DFT results

crystal; system; method; remark; theoretical pre-reaction bandgap of the thin slab with surface states [eV]; highest occupied orbital energy of the initial slab on the absolute vacuum scale [eV]; energy of the lowest unoccupied state of the initial slab, referenced to vacuum [eV]; theoretical post-step slab gap (thin slab, incl. surface states, free of gaseous products) [eV]; vacuum-referenced energy of the slab's highest occupied state after reaction and desorption of any volatile product [eV]; position of the slab's lowest empty electronic level after the step and loss of any gaseous product (vacuum level set to zero) [eV]
OH-functionalized amorphous Ta2O5 at 4.7 OH/nm²; etch step *Ta + *OH + HF(g) + H2O(g) → *Ta-F + H2O(g) + H2O(g) (HF turning OH into H2O, with H2O as the proton's relay), at a site with one Ta that starts bonded to O at 1.88, O at 1.89, O at 1.90, O at 1.91 and O at 2.05 Å, 1.27 nm² cell; HSE06-D3(BJ)//r2SCAN+rVV10; "one patch of a glass that a learned potential made; the surface is metastable, as it has a lower form"; 4.80; -7.42; -2.62; 4.78; -7.83; -3.04